Computed values

vdW-DF3-opt2 gives monoclinic BaSrBi₁₀ intermetallic in C2/m, #12 a volume of 33.6 Å³ per atom.